gaseous Co(OAc)2, name: bis(acetato)cobalt by ωB97M-V without VV10//ωB97X-D3(BJ) (remark: not checked against measurements) -> mean electronic polarisability at zero frequency 12.3 Å^3
gamma-TiAl by r²SCAN (remark: not checked against measurements) -> S_F,open/S_F,total 95 %, S_e,closed/S_FS (area ratio, closed electron pockets to total Fermi surface) 3 %, closed hole pocket share of the Fermi surface area 2 %
dipolar dissociation (DD) channel e⁻ + ReO₃F → O⁻ + [ReO₂F]⁺ + e⁻ (gas phase) by CCSD(T)//ωB97X-D3(BJ) (remark: not checked against measurements; some of this molecule's thresholds have a large triples correction) -> thermodynamic threshold energy at 0 K 14.65 eV
structurally amorphous Ir₆₅B₃₅, melt-quenched by PBEsol (remark: a learned potential made the glass) -> density of states at the Fermi energy N(E_F) 0.64 states/(eV atom)
titanium-doped HfO₂ in the polar Pca2_1 phase, Ti on 9.38% of cation sites, stress-free, one quasi-random Hf29Ti3O64 cell, single domain, axis 1 the long one and 3 along the polarization as counted from fluorite by LDA (remark: not checked against measurements) -> piezoelectric tensor element e33 -1.75 C/m², piezoelectric tensor element e31 -2.09 C/m², piezoelectric tensor element e32 -1.76 C/m², piezoelectric tensor element e15 -0.38 C/m², piezoelectric tensor element e24 0.76 C/m²
a-InGaZnO (In:Ga:Zn = 2:1:2), Zn atom (neighbours O at 1.91, 1.97 and 1.99 Å; H at 1.79 Å; nearest metal In at 2.94 Å; 1.79 Å from the defect) at an O vacancy holding two H (charge +1; as two H on metals; the missing O was bonded to 3 In and 1 Zn; nearest metals In at 2.0 Å, Zn at 2.1 Å, In at 2.3 Å, In at 2.5 Å and Zn at 3.6 Å) by HSE06 on r²SCAN geometries (remark: a learned potential made the glass; the structure isn't a minimum in HSE06; the isotropic part lacks core polarization; this form is never the stable one in HSE06) -> ⁶⁷Zn isotropic hf coupling 1.1 MHz, smallest-magnitude principal component of the zinc-67 hyperfine interaction 0.0 MHz, principal ⁶⁷Zn hyperfine coupling constant of intermediate magnitude -0.9 MHz, zinc-67 principal hyperfine parameter A of largest magnitude 4.2 MHz
the gas-phase reaction AlMe2(nPr) → AlMe2 + nPr by CCSD(T)//PBE0-D3(BJ) (remark: not checked against measurements) -> reaction enthalpy for bond cleavage at 298 K 326.1 kJ mol⁻¹
GaN [P6₃mc], wurtzite structure, in compression along [2-1-10], other stresses relaxed by r²SCAN -> relative volume change at 0.8% compressive strain -0.4 %, relative volume change at 2% compressive strain -1.1 %, relative volume change at 4% compressive strain -2.2 %, relative volume change at 6% compressive strain -3.4 %, relative volume change at 8% compressive strain -4.6 %, relative volume change at 10% compressive strain -5.9 %